Simulation summary

With WC, we obtain for PbHg$_{3}$Se$_{2}$Te$_{2}$ [Pm, #6] (remark: doubtful: it includes the strain energy of another functional's geometry) a formation energy per atom of -0.16 eV per atom.
Calculations on BiSb$_{3}$Se$_{2}$Te$_{4}$ [Cm, #8] with r²SCAN (remark: doubtful: it includes the strain energy of another functional's geometry) yield a formation energy per atom of -0.19 eV per atom.
Calculations on Ca$_{2}$FeNbO$_{6}$ [P4/mmm, #123] with GGA-PBE (remark: doubtful) yield a formation energy per atom of -2.64 eV per atom.
With GGA-PBEsol, we obtain for La2Sc2GeSi [I4mm] a formation energy per atom of -0.69 eV per atom.
With PET-OMAD-S+D3(BJ) (machine-learned potential), we obtain for W$_{4}$S$_{3}$Se$_{5}$ [P3m1, #156] (P3m1 ordered phase, 25% dissimilar pairs) a formation energy per atom of -0.74 eV per atom.
Calculations on NiCu$_{2}$Hg [P4/mmm, #123] with MACE-MPA-0 (machine-learned potential) yield a formation energy per atom of 0.14 eV per atom.
With GGA-PBEsol, we obtain for KScN2I2 [P4/mbm] a formation energy per atom of -1.03 eV per atom.
Calculations on a 2D slab of HgSnS$_{2}$ with LDA yield a formation energy per atom of -0.15 eV per atom.